DFT results

SrCu6Si2 (P4/mmm); r2SCAN; net moment: 0.0 μB/atom